Computed values

crystal  symmetry  method  theoretical Eg [eV]
RhV2S4  C2/m  hybrid DFT (HSE06)  0.00
tetragonal ordered Mg0.5Cd0.5Se  P-4m2  hybrid DFT (HSE06)  2.46